First-principles data

According to r2SCAN+rVV10, the reaction O-H* + Ru(EtCp)2 → O-Ru(EtCp)* + EtCpH (Ru(EtCp)2 = bis(ethylcyclopentadienyl)ruthenium) at a full inhibitor layer of butanethiol (bound by BuSH + OH* → C4H9S* + H2O; 2.7 per nm²), less one molecule per cell, on amorphous TiO2 with 4.1 OH per nm² (1.46 nm² cell) (remark: not checked against measurements; one patch of a glass that a learned potential made) has a TS energy relative to separated reactants of 1.30 eV, an activation energy E_a referenced to the adsorbed state of 2.14 eV, a TS energy on the inhibited surface relative to that on the uninhibited surface, each at its best site of 0.90 eV, a ΔE, separated reactants → adsorbed products of -0.29 eV and a reaction energy to the fully separated products, referenced to the separated reactants of 1.20 eV.
At the r²SCAN level, Ca2Ag7 in Cmcm (crystal structure from r2SCAN, cell edges b, a, c in order of increasing length) shows an a-axis ρ₀λ figure of merit in the constant-mean-free-path approximation of 17.2 ×10⁻¹⁶ Ω m², a (ρ₀λ)_b, constant mean free path of 18.2 ×10⁻¹⁶ Ω m², a product of bulk resistivity and electron mean free path for current along c, with constant mean free path of 14.9 ×10⁻¹⁶ Ω m² and a ρ·λ (constant-MFP model, with ρ taken as 3/Tr σ) of 16.7 ×10⁻¹⁶ Ω m².
At the GGA-PBEsol level, a single Rh adatom on the W(110) surface (unreacted on the surface) (remark: the same calculation in r2SCAN+rVV10 missed its lab check) shows an adsorption energy relative to the isolated gas-phase atom (positive = exothermic) of 7.09 eV.
According to one-shot HSE06 on r2SCAN+rVV10 orbitals and geometries, a free-standing (001) film of 6 cation layers cut from polar orthorhombic (Pca21) Hf0.5Zr0.5O2 (polar axis c, Hf and Zr in alternate planes, with 1 × (O replaced by N on the positive face and O replaced by F on the negative face) per 26 Å² cell) (remark: not checked against measurements; the k-mesh can miss a band edge) has a bulk-based EA of the positively polarized surface of 3.02 eV and a depth of the bulk conduction band minimum below the vacuum level of the negative polar face of 2.57 eV.
According to RPBE//rev-vdW-DF2, CH2OH(ads) → HCHO(ads) + H(ads) on IrAl(110) with mixed Al/Ir termination has a barrier height from the adsorbed reactant to the transition state of 0.53 eV.
At the r2SCAN+rVV10 level, N on S's site beside N on S's site across the layer in free-standing monolayer 2H-WS2 (remark: a lower bound, as the guest's own compounds aren't counted; not checked against measurements) shows an energy of formation when neutral, tungsten-rich, taking nitrogen from N2 gas of 0.85 eV and an energy of formation when neutral, sulfur-rich, taking nitrogen from N2 gas of 3.40 eV.
At the PBEsol ΔSCF on r2SCAN+rVV10 geometries level, a surface Al atom (bonded to 3 O, and to N of the adsorbate; 0.4 Å above the adsorbate-free surface's top heavy atom) beside reacted trisilylamine (split into H8NSi3 (on Al and O) and H (on Al)) on bare α-Al2O3(0001) (coverage 0.73 per nm²) (remark: its lab check passed, but had no case like this; other products may be lower) shows a XPS chemical shift of Al 2p3/2 from the substrate component of -0.08 eV.
At the rev-vdW-DF2 level, an ordered monolayer of the carboxylic acid C13H26O2 (R-COOH → RCOO* + H*, R = dodecyl, H* on a surface anion) on pristine m-HfO2(-111) (areal density 4.58 nm⁻², 2-molecule supercell) (remark: not checked against measurements) shows an average reaction energy per adsorbate (uncoated surface and gas as reference, negative = favourable) of -2.96 eV and a reaction energy per unit area relative to the uncoated surface and gas-phase molecules (negative = favorable) of -13.6 eV/nm².
At the r²SCAN level, Ti3AlC in Pm-3m (r2SCAN structure) (remark: the lattice has imaginary phonons at 295 K in one or more functionals) shows a specific Sharvin conductance, (001) plane of 0.482 ×10¹⁵ S/m², a specific Sharvin conductance, (110) plane of 0.443 ×10¹⁵ S/m² and a specific Sharvin conductance, (111) plane of 0.444 ×10¹⁵ S/m².
At the ωB97M-V/C-PCM//B3LYP-D4 with no outer waters and a literature proton hydration energy level, the loss of H⁺ from the C7H6NO4⁺ cation to give neutral C7H5NO4 in water (ligand, in any protonation state: dipicolinate) (remark: the same calculation in ωB97M-V/SMD missed its lab check) shows a pKa value at 25 °C of -7.6.
According to r²SCAN, an O atom (bonded to 3 In; 2.82 Å from the defect) at an O vacancy holding two H (charge +2; as one H on metal and a hydroxyl; the missing O was bonded to 3 Ga; nearest metals Ga at 1.8 Å, Ga at 2.4 Å, Ga at 2.8 Å, Ga at 2.9 Å and Ga at 3.1 Å) in amorphous oxide with a metal composition of In:Ga:Zn = 1:4:1 (remark: not checked against measurements; a learned potential made the glass; without the cell's charged background, about 0.2 eV higher per unit of positive charge; with the core hole its sign may differ) has an O 1s binding energy shift in the initial-state approximation, relative to the O mean in the pristine film of -0.38 eV and a ΔE_B(O 1s, initial state) with respect to the same site in the defect-free cell of -0.06 eV.
At the DD-r2SCAN level, a Ga-site vacancy (V_Ga) in β-gallium(III) oxide (Ga site, CN = 4 (O), d_avg = 1.84 Å, M = 1 μB (q = -2), 0 μB (q = -3), metastable at q = -3) (remark: one charge is never the lowest (negative U); an unsure charge correction; the host also self-traps holes; such values missed their lab check) shows a photoluminescence linewidth at 0 K for recombination of a valence-band hole with the defect in charge state -3 of 0.59 eV.
At the RPBE//rev-vdW-DF2 level, the loss of one H atom from adsorbed CH2CHCH to the Mo(110) surface, leaving CHCHCH* and H* shows a barrier height from the adsorbed reactant to the transition state of 0.40 eV.
According to r2SCAN+rVV10, a free-standing (011) slab of monoclinic (P21/c) ZrO2 with 8 cation layers (with 3 NH in place of 3 O per face in a 38 Å² surface unit cell) (remark: not checked against measurements) has a mean bond length of N bound to 4 cations (inside the film) of 2.13 Å and a mean Bader charge of N bound to 4 cations (inside the film) of -1.64 e.
At the GGA-PBEsol level, polar o-Hf0.5Zr0.5O2 with 6.25% of the cations replaced by Ga and 1.56% of the O sites left vacant as compensation ((001) thin film, in-plane biaxial strain -3%, one Hf15Zr15Ga2O63 quasirandom supercell, homogeneous ferroelectric switching with the path passing through the tetragonal polymorph) (remark: not checked against measurements) shows an activation barrier for ferroelectric switching of 62.9 meV per formula unit, a ΔE(reversed − initial), same dopant site occupancy of 36.2 meV per formula unit and a P_s = ΔP/2 along the c axis of 55.8 μC/cm².
At the transition-state theory on optB88-vdW//r2SCAN+rVV10 level, tricarbonyl(trimethylenemethane)ruthenium adsorbed on a full inhibitor layer of butanoic acid (bound by nPrCOOH + NH2* → C4H7O2* + NH3; 4.3 per nm²), less one molecule per cell, on non-crystalline Si3N4 with 4.3 surface NH2 and 4.3 surface NH per square nanometer (1.16 nm² supercell) (remark: not checked against measurements; one patch of a glass that a learned potential made; the slab has a lower form; with estimated vibrations) shows an E_a(molecular desorption, 250 °C) in the Arrhenius rate law of 0.66 eV, a log10[k_des,mol (s⁻¹)] at 150 °C of 9.7, a log10[k_des,mol (s⁻¹)] at 250 °C of 11.2 and a log10[k_des,mol (s⁻¹)] at 350 °C of 12.2.
At the DFT-LDA level, polar orthorhombic (space group No. 29, Pca2_1) Hf0.5Zr0.5O2 containing Mo on 12.5% of cation sites and compensating cation-site vacancies on 6.25% of cation sites (zero pressure, one Zr14Hf12Mo4O64 SQS) (remark: not checked against measurements; uncertain, as one strain is very soft) shows a B_H of 121 GPa and a G_H of 81 GPa.
At the HSE06-D3(BJ)//r2SCAN+rVV10 level, the etch step (*O)2GeF2 + HF(g) → (*O)GeF3 + *OH (HF breaking the Ge-O back bond; once the site has reacted with 1 HF; Ge in place of the reacting Si atom) on α-cristobalite SiO2(101) with 4.9 single silanols per nm² (1.63 nm² cell) (remark: r2SCAN+rVV10 missed its lab check on barriers) shows a forward barrier from the adsorbed state of 0.97 eV, a barrier height relative to the separated reactants of 0.35 eV and a reverse activation energy of 0.56 eV.
According to ωB97M-V//ωB97X-D3(BJ), the gas-phase dissociation AsHEt → AsEt + H (remark: not checked against measurements) has a bond dissociation energy at 0 K of 2.91 eV.
At the RPBE level, Hf on the Si site (Hf_Si) in CoSi2 (cobalt disilicide) in Fm-3m (remark: not checked against measurements) shows a ΔE_f relative to the most stable Hf site (Co-rich limit set by E_f = 0 for a native defect) of 0.00 eV, a ΔE_f relative to the most stable Hf site (Si-rich limit set by E_f = 0 for a native defect) of 0.32 eV and an E_f − E_f,min for Hf sites at mid-range chemical potentials of 0.09 eV.
At the GGA-PBEsol level, GaN with 41.7% cation-site Sc doping in the layered-hexagonal (h-BN-type) phase, layers held planar (wz (0001) in-plane lattice, ε_∥ = +2%, 1 SQS, Ga28Sc20N48) (remark: not checked against measurements) shows an energy relative to the wz film of 142.0 meV per formula unit.
According to ωB97M-V//ωB97X-D3(BJ), gaseous Rh(NH2)⁺ (cation of: amidorhodium) has a multiplicity of the most stable spin state of 4.
According to optB88-vdW//rev-vdW-DF2, the reaction Ta(N(CH3)2)N* + H* → TaN* + HN(CH3)2* on N-terminated ε-TaN(10-11) (remark: the same calculation in rev-vdW-DF2 missed its lab check; the saddle is only one stage's, and another may be higher; a lower path, on which other bonds change too, may exist; DFT didn't follow the whole path) has an E_act vs. separately adsorbed reactants of 2.50 eV.
At the B2GP-PLYP-D3(BJ)//ωB97X-D3(BJ) level, the gas-phase dissociative electron attachment e⁻ + ScI → Sc + I⁻ (remark: not checked against measurements; a ground state's spin is unsure) shows a thermochemical threshold at 0 K of 0.15 eV.
At the HSE06 on r2SCAN geometries level, a Ga atom (bonded to 4 O at 1.82 to 1.90 Å) in InGaZnO4 in a low-density amorphous state at 5.24 g/cm³ (defect-free, melt-quenched sample 4) (remark: such values missed their lab check; a learned potential made the glass; the sign means little, as η is near 1) shows a ⁷¹Ga quadrupole coupling C_Q (eQV_zz/h) of -9.6 MHz.
According to transition-state theory on rev-vdW-DF2//r2SCAN+rVV10 (no better than guessing on published processes), the initial uptake of SiH2I2 after the inhibitor aniline (100 Pa; a full layer wherever it stays) on W(110) (bare) against a-Si3N4 terminated by NH2 at 4.3 per nm² and NH at 4.3 per nm² (partial pressure of the precursor: 10 Pa) (remark: this method missed its lab check on sticking probabilities; first steps on ideal surfaces, not a film's selectivity; one patch of a glass that a learned potential made; the slab has a lower form; this approach missed its lab check on selectivity; uptake on W(110) may be too high) has a log10(R_W(110)/R_Si3N4) for uptake at 250 °C of 2.2, a log10(R_W(110)/R_Si3N4) for uptake at 400 °C of 3.1 and a log10(R_W(110)/R_Si3N4) for uptake at 550 °C of 3.5.
According to a collision-limit estimate on ωB97M-V//PBE0-D3(BJ), the gas-phase reaction Li(acac) → Li + acac (acac: acetylacetonato) (remark: not checked against measurements) has an upper-limit estimate of log10(k_∞ / s⁻¹) at T = 200 °C of -35.9, an upper-limit estimate of log10(k_∞ / s⁻¹) at T = 300 °C of -26.6 and an upper-limit estimate of log10(k_∞ / s⁻¹) at T = 400 °C of -20.1.
According to transition-state theory on CCSD(T)//PBE0-D3(BJ), the gas-phase reaction SiH2Br2 + HF → SiHFBr2 + H2 (remark: not checked against measurements; the barrier from the reactants' complex may be much higher) has a common logarithm of the pseudo-unimolecular rate constant in s⁻¹ at 200 °C with the co-reactant at 100 Pa of -12.1, a common logarithm of the pseudo-unimolecular rate constant in s⁻¹ at 300 °C with the co-reactant at 100 Pa of -9.4 and a common logarithm of the pseudo-unimolecular rate constant in s⁻¹ at 400 °C with the co-reactant at 100 Pa of -7.5.
At the r²SCAN level, Y on La's site in hexagonal La2O3 in P-3m1 (in its lowest form at each charge) (remark: the supercell may bias an open shell's anisotropy; not checked against measurements) shows a formation energy shift per percent of tensile biaxial (001) strain, q = -1, at E_F = E_V of -19 meV/%, a dE_f/dε for uniaxial stress ∥ [100] (ε > 0 in tension, q = -1, E_F = E_VBM, min. over orientations) of -11 meV/% and a max. dE_f/dε over orientations (uniaxial stress ∥ [100], tensile ε > 0, q = -1, E_F = E_VBM) of 0 meV/%.
According to DFT-LDA, a bilayer of α-In2Se3 (fourfold side up) on α-In2Se3 (fourfold side down) sliding from AbBcA BaCcB to AbBcA CbAaC stacking (under a vertical pressure of 2 GPa, sites lettered from the bottom, anions in capitals) (remark: not checked against measurements; a layer's own planes slip at some shifts, so it may keep its form only by symmetry) has an in-plane lattice constant held at the single-layer value of 3.982 Å, a change in the electrostatic potential offset (upper vacuum plateau minus lower) of -119.6 mV and a 2D switchable OOP polarization (half the absolute change in dipole moment per area) of 0.529 pC/m.
At the a mean-field microkinetic model on rev-vdW-DF2 (worse than guessing on published processes) level, thermal ALD of TaSi2 on Si-terminated TaSi2(10-12) from Ta(CH3)3Cl2, then SiH3CH3 (doses: 10 Pa for 2 s then 100 Pa for 10 s, with 5 s purges) (remark: this model missed its lab check; the model has no sink for the precursor's carbon, so any that stays limits growth; saturation is unsure, as dense layers rebuild the surface; no growth of TaSi2, with solid C favoured; that may be false, as this functional puts deposition too far uphill; not yet steady) shows a net GPC (Si, 200 °C) of 0.013 atoms/nm² and a net GPC (Ta, 200 °C) of 0.00 atoms/nm².
At the transition-state theory on optB88-vdW//r2SCAN+rVV10 level, the reaction H2 → H* + H* on clean (10-10) facet of Ru (at a gas pressure of 10 Pa, in a 0.92 nm² simulation cell) (remark: r2SCAN+rVV10 missed its lab check on barriers; assumes that the H is carried off; its electronic state is in doubt; no saddle was found; r2SCAN+rVV10's magnetism here may be an artefact; the adsorbed molecule has a nearly broken bond) shows a log10(r_net / s⁻¹) per site at 150 °C, competing reactions neglected of 5.3, a log10(r_net / s⁻¹) per site at 250 °C, competing reactions neglected of 5.2, a log10(r_net / s⁻¹) per site at 350 °C, competing reactions neglected of 5.2 and a log10(r_net / s⁻¹) per site at 450 °C, competing reactions neglected of 5.1.